- FeSiO3 in C2/c, (001) surface, 7.5 Å film: LDA largest atomic spin magnetic moment 3.756 μ_B
- NiVSi in No. 216, (110)-oriented surface, 3.8 Å film: PBE largest atomic spin magnetic moment 1.217 μ_B